Formula; Symmetry; System; Method; Remark; Result
YNiAl2; #63; -; r²SCAN; -; formation energy -0.69 eV/atom
LaZnAsN; #186; neutral N monovacancy, 32-atom supercell, elemental reference states; WC; doubtful: it includes the strain energy of another functional's geometry; formation energy -0.19 eV
(100)-oriented Zr8Au surface; #139; 14.3 Å thick film; BEEF-vdW; -; work function 3.58 eV
(11-20)-oriented Nb2WMoC4 surface; #156; 4.4 Å thick film; HISS; -; calculated band gap 0.00 eV
AuCu2Sn3; #194; neutral Au on the Cu site, calculated in a cell of 36 atoms; vdW-DF2; -; density of states within about 0.4 eV of the Fermi level 0.313 states/eV per atom
Zr4TiZn; #123; -; r²SCAN; -; formation energy -0.05 eV/atom
(110)-oriented MoCoGa surface; #216; 5.9 Å thick film; GGA-PBEsol; -; surface energy 2.74 J/m2
Ba8Sb4OH2; I4/mmm; neutral Ba vacancy (next to 4 H), 30-atom cell, from the pure elements; optB86b-vdW; doubtful: it includes the strain energy of another functional's geometry; formation energy 3.55 eV
MgGa2Te4; #121; -; OFR2; doubtful; hole mass (harmonic mean over directions) 0.298 m_e
(010)-oriented TiPd surface; #11; 11.3 Å thick film; EAM (force field); doubtful; surface energy 1.39 J/m2
(001)-oriented BaCuAs surface; #198; 9.9 Å thick film; r2SCAN+SOC; doubtful: it includes the strain energy of another functional's geometry; surface energy 0.64 J/m2
Ti2TaNbC2; P3m1; -; PET-OMat-S (machine-learned potential); -; "shear modulus (Hill average) 64.01 GPa; Young's modulus (Hill average) 170.8 GPa; elastic constant C11 357.5 GPa; elastic constant C12 94.02 GPa; elastic constant C13 80.86 GPa; elastic constant C33 324.1 GPa"
(100)-oriented WMnNi2 surface; #139; 5.3 Å thick film; GGA-PBEsol; -; "density of states within about 0.2 eV of the Fermi level 0.913 states/eV per atom; spin polarisation near the Fermi level -14.79 %; largest spin moment on one atom 3.681 μB"
CsKS; P4/nmm; neutral K vacancy, 24-atom cell; r2SCAN+D3(BJ)-ATM; -; "net spin moment of the cell 1 μB; largest spin moment on one atom 0.161 μB"
(110)-oriented CrMnCoSi surface; #216; 5.9 Å thick film; r²SCAN; -; work function 4.34 eV
NbS; #156; Gd dopant on a Nb site, 1/18 substitution; PBEsol+DMFT; -; "largest lasting moment of a d shell in the paramagnet 0.140 μB; largest instantaneous moment of a d shell 1.718 μB"
(001)-oriented K2PuCl6 surface; #12; 12.0 Å thick film; LDA+U; doubtful: it includes the strain energy of another functional's geometry; surface energy 0.10 J/m2
BaInGaO4; Imma; -; MS-B86bl; -; calculated band gap 1.68 eV
VSe2; -; I dopant on a Se site in a sheet, 1/24 substitution; r²SCAN; -; "net spin moment of the cell 13 μB; largest spin moment on one atom 1.359 μB"
BaCaRh6Ge4; #191; -; PET-OMAD-S (machine-learned potential); -; volume 17.3 Å³/atom
PdPtGe; I-4m2; (100) surface, 9.9 Å film; r2SCAN+SOC; -; density of states within about 0.2 eV of the Fermi level 0.426 states/eV per atom
In2Ga4P5As; #156; Pb dopant on a Ga site (site 2 of 4), dopant: Pb, 6.25%; r²SCAN; doubtful: the moment doesn't fit the electron count, so bands are partly filled on this k-mesh; calculated gap between filled and empty levels 0.000 eV
Sb2SeTe2; -; neutral Te on the Se site in a sheet, calculated in a cell of 20 atoms; DFT-LDA; doubtful; ionization energy 5.37 eV
Zr2TiSnTe8; #10; -; rVV10; -; lowest optical phonon at the zone centre (negative if imaginary) 35.20 cm⁻¹